Simulation summary

Crystal	Symmetry	Case	Theory	Remark	ΔE_sub [eV]
tetragonal CrN	I4/mmm	oxygen substitutional on nitrogen, substituted fraction x = 1/16	DFT-PBE	-	-1.93
hexagonal NbWS2Se2	P-6m2	iodine substitutional on sulfur, substituted fraction x = 1/8	optB88-vdW	doubtful: it includes the strain energy of another functional's geometry	1.95
trigonal GaBN2	P3m1	lead substitutional on gallium (site 1 of 3), substituted fraction x = 1/12	MACE-MPA-0 (machine-learned potential)	-	4.98
trigonal CdZnSeTe	P3m1	gallium substitutional on zinc (next to 1 Se and 3 Te), substituted fraction x = 1/8	DFT-PBE	-	0.85
hexagonal WMoSe4	P-6m2	bismuth substitutional on molybdenum, 1-in-4 doping, with +2.4% equibiaxial strain parallel to (0001)	DFT (LDA)	doubtful: it includes the strain energy of another functional's geometry	4.71
monoclinic HfZrO4	P21	yttrium substitutional on zirconium, substituted fraction x = 1/4	DFT-PBEsol	doubtful: it includes the strain energy of another functional's geometry	2.37
trigonal In3GaTeSe3	P3m1	iodine substitutional on selenium (site 1 of 3), substituted fraction x = 1/12	r²SCAN+D3(BJ)	doubtful	0.86
SrCu2O2	Fddd	Ba substituting for Sr, 1 in 6	LAK	doubtful: it includes the strain energy of another functional's geometry	0.16